formula; symmetry; system; theory; substitutional energy [eV]
monoclinic In3SbS6; No. 11; Hf on the Sb site, site fraction 1/4; r2SCAN+rVV10; -3.14